| crystal | space group | theory | result |
|---|---|---|---|
| La2Pd5Cu5 | Pmmm | DFT-r2SCAN | Bader volume averaged over La sites 21.2 Å^3; Bader volume averaged over Pd sites 18.8 Å^3; Bader volume averaged over Cu sites 13.2 Å^3 |
| La2ScRh4Sb3 | P-4m2 | DFT-r2SCAN | Bader volume averaged over La sites 22.6 Å^3; Bader volume averaged over Sc sites 11.8 Å^3; Bader volume averaged over Rh sites 22.4 Å^3; Bader volume averaged over Sb sites 23.2 Å^3 |
| MnPt2O6 | P-31m | DFT-r2SCAN | Bader volume averaged over Mn sites 7.3 Å^3; Bader volume averaged over Pt sites 11.8 Å^3; Bader volume averaged over O sites 10.0 Å^3 |
| Li3BiO4 | P42/mnm | DFT-r2SCAN | Bader volume averaged over Li sites 3.1 Å^3; Bader volume averaged over Bi sites 12.3 Å^3; Bader volume averaged over O sites 14.7 Å^3 |
| oxygen difluoride | Pnma | r2SCAN+rVV10 | Bader volume averaged over O sites 11.3 Å^3; Bader volume averaged over F sites 14.0 Å^3 |
| Cs2Zn5(HPO4)6·4H2O | P-1 | r2SCAN+rVV10 | Bader volume averaged over Cs sites 36.6 Å^3; Bader volume averaged over Zn sites 10.3 Å^3; Bader volume averaged over H sites 1.7 Å^3; Bader volume averaged over P sites 2.8 Å^3; Bader volume averaged over O sites 16.8 Å^3 |
| LaIr2In7 | I4/mmm | DFT-r2SCAN | Bader volume averaged over La sites 22.9 Å^3; Bader volume averaged over Ir sites 25.6 Å^3; Bader volume averaged over In sites 23.0 Å^3 |
| TiFe4P2 | P42/mnm | DFT-r2SCAN | Bader volume averaged over Ti sites 10.4 Å^3; Bader volume averaged over Fe sites 10.8 Å^3; Bader volume averaged over P sites 16.2 Å^3 |
| (H3O)2SnCl6·8H2O | P21/c | r2SCAN+rVV10 | Bader volume averaged over Sn sites 12.4 Å^3; Bader volume averaged over O sites 18.1 Å^3; Bader volume averaged over H sites 1.8 Å^3; Bader volume averaged over Cl sites 31.3 Å^3 |
| SrMg5Sn3 | Cmcm | DFT-r2SCAN | Bader volume averaged over Sr sites 24.1 Å^3; Bader volume averaged over Mg sites 8.2 Å^3; Bader volume averaged over Sn sites 59.8 Å^3 |
| tetragonal thallium indium ditelluride | - | r2SCAN+rVV10 | Bader volume averaged over Tl sites 29.6 Å^3; Bader volume averaged over In sites 22.2 Å^3; Bader volume averaged over Te sites 39.7 Å^3 |
| V3WFe2 | P4/mmm | DFT-r2SCAN | Bader volume averaged over V sites 10.6 Å^3; Bader volume averaged over W sites 18.4 Å^3; Bader volume averaged over Fe sites 14.9 Å^3 |
| La3NiIn | C2/m | DFT-r2SCAN | Bader volume averaged over La sites 28.1 Å^3; Bader volume averaged over Ni sites 25.1 Å^3; Bader volume averaged over In sites 37.5 Å^3 |
| LiY2Ir | Fm-3m | DFT-r2SCAN | Bader volume averaged over Li sites 3.7 Å^3; Bader volume averaged over Y sites 17.8 Å^3; Bader volume averaged over Ir sites 44.6 Å^3 |
| CrSiF6 | P-1 | r2SCAN+U | Bader volume averaged over Cr sites 10.6 Å^3; Bader volume averaged over Si sites 2.3 Å^3; Bader volume averaged over F sites 13.5 Å^3 |
| Mn2Ni3Ga | P-3m1 | DFT-r2SCAN | Bader volume averaged over Mn sites 10.8 Å^3; Bader volume averaged over Ni sites 13.0 Å^3; Bader volume averaged over Ga sites 12.6 Å^3 |